Simulation summary

Crystal; Symmetry; Functional; Calculated electronic band gap [eV]
strontium copper oxide Sr2Cu2O5; Pbam, #55; DFT-LDA; 0.0
ordered BaYO2I0.5Br0.5; P4mm, #99; HSE; 3.9